{"compound": "gas-phase reaction CrCp(CO)2(NO) → Cr(CO)2(NO) + Cp", "method": "r2SCAN-D4//PBE0-D3(BJ)", "remark": "not checked against measurements; the functionals disagree widely", "BDE_298 [kJ/mol]": 469.1}
{"compound": "gas-phase reaction CrO2(NEt2)2 → CrO2(NEt2) + NEt2", "method": "ωB97M(2)//PBE0-D3(BJ)", "remark": "not checked against measurements; far from the other functionals", "BDE_298 [kJ/mol]": 289.4}